First-principles data

compound & symmetry & system & method & surface energy [J/m²] \\
\hline
HfOsGe & P-62m & (11-21) surface & r2SCAN & 1.81 \\